Calculated properties

| Compound | Case | Theory | Remark | O 1s BE shift (initial state only) vs. mean O BE of the defect-free film [eV] | Initial-state ΔBE(O 1s) vs. the same atom without the defect [eV] |
|---|---|---|---|---|---|
| a-In-Ga-O (cation ratio In:Ga = 2:1) | O atom (neighbours Ga at 1.81 Å (which has 4 O), Ga at 1.90 Å (4 O), In at 2.13 Å (6 O); 3.4 Å from the defect) at an O vacancy (charge 0; the missing O was bonded to 1 In and 2 Ga; nearest metals In at 1.5 Å, Ga at 1.9 Å, In at 3.2 Å, Ga at 3.2 Å and Ga at 3.4 Å) | r²SCAN | not checked against measurements; a learned potential made the glass; includes a lasting rearrangement of the glass; with the core hole its sign may differ | -0.02 | 0.49 |
| amorphous In-Ga oxide (In:Ga = 1:1) | O atom (bonded to 1 In and 2 Ga; 2.51 Å from the defect) at interstitial H (charge +1; as a hydroxyl; nearest metals Ga at 2.5 Å, In at 2.6 Å, Ga at 2.6 Å, Ga at 2.7 Å and In at 2.8 Å) | r²SCAN | not checked against measurements; a learned potential made the glass; includes a lasting rearrangement of the glass; without the cell's charged background, about 0.2 eV higher per unit of positive charge; with the core hole its sign may differ | 0.05 | 0.04 |